| Crystal | Space group | Case | Functional | D(E) averaged from about 0.4 eV below to about 0.4 eV above EF [states/eV per atom] |
|---|---|---|---|---|
| BaSb₃ (barium antimonide) | C2/m | Ge-on-Sb substitution (3-fold site), 1-in-24 replacement | SOGGA | 0.246 |